Calculated properties

1. amorphous In-Ga-Zn oxide (In:Ga:Zn = 1:4:1), O atom (bonded to 2 Ga and 2 Zn at 1.86 to 2.22 Å), defect-free, quenched sample 5: LAK on r2SCAN geometries (remark: such values missed their lab check; a learned potential made the glass) quadrupole coupling C_Q of ¹⁷O 3.60 MHz
2. a-In-Ga-O (cation ratio In:Ga = 3:1), O atom (bonded to 4 In; 2.36 Å from the defect) at interstitial H (charge -1; as a hydroxyl; nearest metals Ga at 2.4 Å, In at 2.6 Å, In at 2.7 Å, In at 2.8 Å and In at 2.9 Å): r²SCAN (remark: such values missed their lab check; a learned potential made the glass; metals trap two of the electrons, and in HSE06 such forms are almost never as stable as charge +1; includes a lasting rearrangement of the glass) quadrupole coupling C_Q of ¹⁷O 2.39 MHz, field-gradient asymmetry η 0.84
3. amorphous In-Ga-Zn oxide (In:Ga:Zn = 1:1:2), O atom (bonded to 2 In and 2 Zn; 3.30 Å from the defect) at interstitial H (charge +1; as a hydroxyl; nearest metals Ga at 2.5 Å, In at 2.7 Å, Zn at 2.7 Å, Zn at 2.7 Å and Zn at 2.9 Å): HSE06 on r2SCAN geometries (remark: such values missed their lab check; a learned potential made the glass) quadrupole coupling C_Q of ¹⁷O -2.50 MHz
4. amorphous indium gallium zinc oxide with an atomic ratio of In:Ga:Zn = 3:1:1, O atom (bonded to 3 In; 2.87 Å from the defect) at an O vacancy holding two H (charge 0; as two H on metals; the missing O was bonded to 1 In and 2 Ga; nearest metals Ga at 2.0 Å, Ga at 2.2 Å, In at 2.7 Å, In at 3.4 Å and In at 3.6 Å): LAK on r2SCAN geometries (remark: such values missed their lab check; a learned potential made the glass) quadrupole coupling C_Q of ¹⁷O 3.26 MHz
5. a-Ga-Zn-O (cation ratio Ga:Zn = 1:1), O atom (bonded to 2 Ga and 1 Zn; 2.78 Å from the defect) at an O vacancy holding two H (charge 0; as two H on metals; the missing O was bonded to 2 Ga and 1 Zn; nearest metals Ga at 1.8 Å, Ga at 1.9 Å, Zn at 2.4 Å, Zn at 2.6 Å and Ga at 3.4 Å): LAK on r2SCAN geometries (remark: such values missed their lab check; a learned potential made the glass; includes a lasting rearrangement of the glass) quadrupole coupling C_Q of ¹⁷O 3.63 MHz
6. a-In-Zn-O (cation ratio In:Zn = 1:2), O atom (bonded to 1 In and 3 Zn; 3.07 Å from the defect) at an O vacancy holding two H (charge +2; as one H on metal and a hydroxyl; the missing O was bonded to 2 In and 2 Zn; nearest metals In at 2.1 Å, Zn at 2.1 Å, Zn at 2.4 Å, In at 2.8 Å and Zn at 3.0 Å): HSE06 on r2SCAN geometries (remark: such values missed their lab check; a learned potential made the glass) quadrupole coupling C_Q of ¹⁷O -2.84 MHz
7. amorphous In-Ga-Zn oxide (In:Ga:Zn = 3:1:2), O atom (bonded to 1 In, 1 Ga and 2 Zn; 3.51 Å from the defect) at interstitial H (charge -1; as a hydroxyl; nearest metals Ga at 2.4 Å, Ga at 2.5 Å, In at 2.6 Å, In at 2.7 Å and Zn at 3.2 Å): LAK on r2SCAN geometries (remark: such values missed their lab check; a learned potential made the glass; it may ionize in a larger cell; metals trap two of the electrons, and in HSE06 such forms are almost never as stable as charge +1) quadrupole coupling C_Q of ¹⁷O 1.63 MHz
8. amorphous In-Ga-Zn oxide (In:Ga:Zn = 2:1:2), O atom (bonded to 1 In, 1 Ga and 1 Zn; 2.83 Å from the defect) at an O vacancy holding one H (charge +1; as H on metal; the missing O was bonded to 1 In, 1 Ga and 1 Zn; nearest metals Ga at 1.9 Å, Zn at 2.2 Å, Zn at 2.7 Å, In at 3.0 Å and Ga at 3.7 Å): HSE06 on r2SCAN geometries (remark: such values missed their lab check; a learned potential made the glass) quadrupole coupling C_Q of ¹⁷O 5.75 MHz